{"compound": "(2 1 0) Mg3SbN surface", "space_group": "#221", "system": "terminated by a half layer of MgSb, with Mg2N beneath, from the bulk band edges", "method": "DFT-r2SCAN", "ionization energy [eV]": 4.45}
{"compound": "Si", "system": "complex of Cr in an interstitial position and a substitutional Au atom", "method": "DFT-HSE06", "association energy (positive = bound) for Fermi level at the valence band maximum [eV]": 0.77, "association energy (positive = bound) for Fermi level in the middle of the gap [eV]": 1.29, "association energy (positive = bound) for Fermi level at the conduction band minimum [eV]": 1.52, "association energy (positive = bound) for neutral defects [eV]": 1.85}
{"compound": "AlN", "system": "complex of Y substituting for Al and S substituting for N", "method": "PBE0", "E(0/1+) - E_VBM [eV]": 5.45}
{"compound": "TmMoO4F", "space_group": "#12", "system": "H in an interstitial position", "method": "DFT-HSE06", "remark": "4f levels left out", "E(0/1+) - E_VBM [eV]": 3.81, "E_CBM - E(0/1+) [eV]": 1.41, "E(1-/0) - E_VBM [eV]": 5.11, "E_CBM - E(1-/0) [eV]": 0.11}
{"compound": "NiVF6", "space_group": "#2", "system": "neutral vacancy on the F sublattice, 2i site at (0.48, 0.38, 0.25), F-rich conditions", "method": "r²SCAN+U", "ΔE_f [eV]": 3.97}
{"compound": "InP", "system": "migration of the Mo interstitial, singly positive, unpaired electrons: 5", "method": "DFT-HSE06", "remark": "The test that the top is a first-order saddle didn't settle", "barrier to long-range migration in 3D [eV]": 1.03}
{"compound": "(1 1 0) Cu3POSe3 surface", "space_group": "#8", "system": "terminated by a half layer of Se, with CuSe beneath, from the bulk band edges", "method": "DFT-HSE06", "ionization energy [eV]": 5.48}
{"compound": "BaPdS2", "space_group": "#63", "system": "P substituting for S, growth conditions most conducive to defect formation", "method": "r²SCAN+rVV10 with HSE06 band edges", "energy of formation for net charge +1 with the electron chemical potential at the VBM [eV]": 1.60, "energy of formation for net charge 0 with the electron chemical potential at the VBM [eV]": 2.15, "energy of formation for net charge -1 with the electron chemical potential at the VBM [eV]": 3.28}